formula, symmetry, case, functional, remark, result, measured
(110) YbB6 surface, "Pm-3m, #221", d_slab = 14.5 Å, r2SCAN, -, electron work function 5.25 eV, YbB6 (Pm-3m): work function = 3.13 eV (thermionic)
La6CSb2, -, "thin (111)-oriented layer, around 12 Å in thickness, indices relative to the ordered structure's axes, outermost La exchanged for Gd", HSE06, -, N(E) within ~0.2 eV of E_F 0.530 states/eV per atom; spin polarization near E_F 18.65 %; maximum spin magnetic moment on a single atom 7.064 Bohr magnetons, -
Zr4TaC4, I4/m, "(100) surface, 10.9 Å film", HISS, -, electron work function 3.14 eV, -
Mg4Pt2AgPd5, C2/m, -, r2SCAN, -, formation energy from the elements -0.55 eV atom⁻¹, -
BaAuCu, P-6m2, "neutral Au vacancy, 24-atom cell, from the pure elements", PET-OMat-S (machine-learned potential), -, defect formation enthalpy ΔH_f 1.54 eV, -
In2AlSb3, "P1, #1", "silicon on the antimony site (next to 3 Al, 1 In and 2 Sb), 1 out of 18", PBEsol, -, substitution energy 0.61 eV, -
ScHfZr2, "Pnma, #62", "tantalum on the zirconium site (site 2 of 2), 1 out of 16", PBEsol, -, N(E) within ~0.4 eV of E_F 1.007 states/eV per atom, -
(311) IrPt3 surface, "Pm-3m, #221", d_slab = 11.7 Å, HSE06, -, N(E) within ~0.2 eV of E_F 0.888 states/eV per atom, -
(100) LiBaGaP2 surface, "C2/m, #12", d_slab = 10.8 Å, PBEsol, -, ionisation energy 3.30 eV, -
Hf3NbN4, "R-3m, #166", "tantalum on the niobium site, 1 out of 4", r2SCAN, -, N(E) within ~0.4 eV of E_F 0.313 states/eV per atom, -
(110) CuMoO4 surface, "Cmcm, #63", d_slab = 9.6 Å, HSE06, doubtful, surface energy 2.11 J m⁻², -
(100) SrMnPdAs2 surface, "I-4m2, #119", d_slab = 6.2 Å, MACE-MPA-0 (machine-learned potential), -, surface energy 0.80 J m⁻², -
BaCuPS4, I-4, -, HSE06, -, "computed direct gap E_g,dir 3.431 eV", -
Pd2Ag7, "P-62m, #189", -, SOGGA, -, N(E) within ~0.4 eV of E_F 0.325 states/eV per atom, -
AgNCO, "P2_1/m, #11", "bismuth on the carbon site, 1 out of 8", r2SCAN+rVV10, doubtful, substitution energy 3.63 eV, -
Mo2S2SeTe, "Pm, #6", "2D slab, 3 ML", HSE06+D3(BJ), doubtful, ionisation energy 4.19 eV, -
(110) HfTi2Se surface, "Cmcm, #63", d_slab = 9.9 Å, r2SCAN+SOC, -, N(E) within ~0.2 eV of E_F 0.701 states/eV per atom, -
InAlS2, "I4/mcm, #140", -, r2SCAN, -, N(E) within ~0.4 eV of E_F 0.084 states/eV per atom, -
Rb2LaOsO6, Fm-3m, -, HSE06, doubtful: it includes the strain energy of another functional's geometry, formation energy from the elements -1.78 eV atom⁻¹, -
Sc3ZnAl3Si2, "P-62m, #189", -, PBEsol, without LO-TO splitting, highest phonon wavenumber at q = 0 (without LO–TO splitting) 348 cm^-1, -
In2Al5As7, Cm, "Si substituting for Al (site 2 of 5), 1 in 15", PBEsol, doubtful, substitution energy 1.53 eV, -
(110) Sc4RuPd3 surface, "P4/mmm, #123", d_slab = 11.3 Å, PBEsol, -, surface energy 1.58 J m⁻², -
(100) Zn5S2SeTe2 surface, "I-4m2, #119", d_slab = 4.0 Å, PBEsol, -, "computed direct gap E_g,dir 1.720 eV", -
(110) Co2PtCu2 surface, "Immm, #71", d_slab = 6.3 Å, r2SCAN, -, net magnetic moment μ 0.82 μ_B/atom, -